DFT results

W2MoO9 [Cmmm] by MACE-MPA-0 (machine-learned potential) (remark: doubtful: the cell and its end members may not have kept one structure) -> enthalpy of mixing ΔH_mix from the P6/mmm end members WO3 and MoO3 -1.746 meV per atom